DFT results

- Ni12P5 [I4/m], (110) surface, no spin: r2SCAN electron work function 4.75 eV
- V2TeO7 [P21212]: r2SCAN ΔEf -2.03 eV per atom
- Sc2Hf3N6 [C2/m], spin-unpolarized: r2SCAN+rVV10 mean atomic volume 11.3 Å^3/atom
- Ge2Te3 [P-31m]: r2SCAN+rVV10 volumetric mass density 5.92 g/cm³, energy relative to competing phases 19 meV atom⁻¹, atomization energy per atom 3.14 eV per atom, DOS at the Fermi level 0.39 per eV per atom
- Sc3Ti3N5 [Pmmm]: r2SCAN shear elastic modulus 139 GPa, E-modulus 343 GPa
- ordered OsGa0.5Al1.5 [Amm2]: r2SCAN magnetic moment 0.00 Bohr magnetons per atom
- La2Rh [Pnnm]: r2SCAN volumetric mass density 6.38 g/cm³, energy relative to competing phases 31 meV atom⁻¹, atomization energy per atom 5.02 eV per atom, DOS at the Fermi level 0.89 per eV per atom
- Sc3ThZrCN4 [P21/m]: r2SCAN bulk modulus B 177 GPa
- In3AsSe3 [Cm], (010) face: r2SCAN surface energy σ 0.42 J/m^2
- SrCaMn2O6 [Pmn21]: HSE06 magnetic moment 0.00 Bohr magnetons per atom
- Au3TaS4 [P-43m]: r2SCAN volumetric mass density 7.14 g/cm³, energy relative to competing phases 133 meV atom⁻¹, atomization energy per atom 4.15 eV per atom
- trechmannite AgAsS2: r2SCAN+rVV10 ΔEf -0.07 eV per atom
- HfTe4 [P21/m]: r2SCAN+D4 volumetric mass density 6.77 g/cm³, energy relative to competing phases 28 meV atom⁻¹
- Ge31TcTe8Se24 [R3m]: r2SCAN+rVV10 mean atomic volume 24.3 Å^3/atom
- LuY4Co4Al3 [Cmcm], (010) surface: r2SCAN surface energy σ 1.34 J/m^2
- K2PbSnI2Cl4 [P21/c]: r2SCAN+rVV10 volumetric mass density 3.86 g/cm³, energy relative to competing phases 46 meV atom⁻¹, atomization energy per atom 3.13 eV per atom